At the r2SCAN+rVV10 level, the band of the O-H stretch of OH bonded to Hf and Si (one mode per cell) at the reacting site before the step Hf-O-H* + Ti(OMe)4 → Hf-O-Ti(OMe)3* + MeOH (earlier: HfCl4 binds at O-H and loses Cl as HCl, then H2O replaces the grafted group's Cl with OH, releasing HCl (three times)) on (101)-oriented alpha-cristobalite SiO2 with 4.9 Q3 Si-OH surface sites per nm² (1.6 nm² surface cell) shows an average length of the stretching bonds of 0.969 angstrom and a bond-projected interatomic force constant in Cartesian coordinates of 46.2 eV/Å².

According to rev-vdW-DF2, the band of the antisymmetric C-H stretch of CH3 bonded to O (2 modes per cell) at the reacting site after the step MeOH → OMe* + H* (MeOH dissociates at a bond to H) on Ru(0001), with a quarter layer of O in hcp hollows (2×2) (1.0 nm² cell) (remark: the product may have lower forms) has an average length of the stretching bonds of 1.102 angstrom.